Computed values

crystal & space group & system & functional & remark & result \\
\hline
Tl3VSe3S & R3m & - & r²SCAN0 & doubtful: it includes the strain energy of another functional's geometry & energy relative to the composition-weighted average of Tl$_3$VSe$_4$ and Tl$_3$VS$_4$ in their I-43m forms -1.673 meV/atom \\
SnGeSeTe & #160 & (010) face, 6.3-Å-thick slab & GGA-PBEsol & - & ionization potential (IP) 4.54 eV \\
CsGaS2-mC16 & C2/c & - & r²SCAN & - & formation enthalpy -1.26 eV per atom \\
GaAl5N6 & Cm & C substituting for N (site 2 of 6), 1 in 18 & GGA-PBE & - & total spin moment per cell 0.998 μB; largest atomic spin magnetic moment 0.283 μB \\
GeSi5 & P3m1 & (11-20) surface, 3.9 Å film, hydrogen-capped & HSEsol & - & ionization potential (IP) 5.56 eV \\
MoNbS$_4$ & #8 & free-standing 2D crystal, 1 monolayer & rVV10 & - & density of electronic states g(E) within roughly 0.2 eV on either side of the Fermi level 0.554 states/eV per atom \\
VTa$_3$O$_{10}$ & #6 & F replacing O (site 1 of 10), doped with 5% fluorine & GGA-PBEsol & - & a-axis length 3.845 angstrom; b-axis length 3.854 angstrom; c 12.69 angstrom; ⟨d⟩ from the doped site to its 2 NNs 2.064 angstrom; volumetric strain based on volume per atom 0.811 % \\
tetragonal GaAgS$_2$ & - & (110) face, 8.2-Å-thick slab & rSCAN & doubtful: it includes the strain energy of another functional's geometry & γ$_{surf}$ 0.45 J m⁻² \\